{"compound": "amorphous InGaZnO4 of low density (4.75 g/cm³)", "system": "O atom (bonded to 2 In and 1 Ga; 3.77 Å from the defect) at an O vacancy holding one H (charge -1; as H on metal; the missing O was bonded to 2 In and 1 Zn; nearest metals Zn at 1.8 Å, In at 2.3 Å, In at 2.3 Å, Ga at 3.2 Å and Ga at 3.7 Å)", "method": "DFT (r2SCAN)", "remark": "such values missed their lab check; a learned potential made the glass; metals trap two of the electrons, and in HSE06 such forms are almost never as stable as charge +1", "¹⁷O quadrupole coupling C_Q (eQV_zz/h) [MHz]": 4.78, "electric-field-gradient (EFG) asymmetry η": 0.66}